DFT results

ordered AlP0.8As0.2 (space group I-4, No. 82) by PET-OMAD-S+D3(BJ) (machine-learned potential) => second-order elastic constant C44 54.31 GPa, Poisson's ratio from the Hill-averaged bulk and shear moduli 0.291, Vickers hardness predicted by an empirical model 6.172 GPa, polycrystalline longitudinal elastic wave velocity v_l 7.139 km s⁻¹, shear sound speed (polycrystalline) 3.877 km s⁻¹, θ_D^el 471.5 K
BeFeCo2 (space group Fm-3m, No. 225) by WC (remark: doubtful) => density of electronic states g(E) within roughly 0.4 eV on either side of the Fermi level 0.563 states/eV per atom, spin polarization near the Fermi level 16.57 %
MgZn2Se3 (space group P3m1), (11-20) surface, 4.1 Å film by LDA => electron affinity χ 3.57 eV
Hf4CN(010) surface (space group Cmmm, No. 65), 15.2 Å thick layer by PET-OMat-S (machine-learned potential) => surface energy σ 1.76 J/m^2